Simulation summary

r2SCAN+D3(BJ) run on S2Sb2Se (R-3m), Se-site As, 1/7 substitution finished: a = 3.928 Å, cell length c = 28.07 Å, ⟨dNN⟩ (dopant site, 6-fold coordination) = 2.872 Å, relative change in mean atomic volume = -0.606 %
r2SCAN run on zircon-type O4VY, vanadium-site Zn, 1/8 substitution finished: a = 7.140 Å, cell length c = 6.334 Å, ⟨dNN⟩ (dopant site, 4-fold coordination) = 1.866 Å, relative change in mean atomic volume = 1.107 %
r2SCAN run on InTi3 (Pm-3m), In-site Au, 1/8 substitution finished: a = 4.141 Å, ⟨dNN⟩ (dopant site, 12-fold coordination) = 2.906 Å, relative change in mean atomic volume = -0.907 %
r2SCAN run on Al4Ga2N3P3 (P3m1) finished: a = 3.500 Å, cell length c = 17.13 Å
r2SCAN run on PdAu3In2 (C2/m), Ag substituting for Au (next to 8 Au, 3 In and 1 Pd), 1 in 18 (remark: doubtful: the k-mesh, or the interpolation on it, may be too coarse) finished: a = 13.14 Å, cell parameter along the b axis = 3.872 Å, cell length c = 9.623 Å, ⟨dNN⟩ (dopant site, 12-fold coordination) = 2.990 Å
PBEsol run on LaCoH6 (R-3m) finished: a = 4.494 Å, cell length c = 11.02 Å
PBEsol run on MnFeCoNi (P3m1) finished: a = 2.446 Å, cell length c = 7.856 Å, D_calc = 9.316 g/cm3, nearest-neighbor distance averaged over all atoms = 2.385 Å, smallest interatomic separation = 2.337 Å
r2SCAN run on AlAs6Ga7P2 (R3m), Ga-site Zn (site 4 of 7), 1/21 substitution finished: a = 3.971 Å, cell length c = 77.65 Å, ⟨dNN⟩ (dopant site, 4-fold coordination) = 2.410 Å, relative change in mean atomic volume = -0.140 %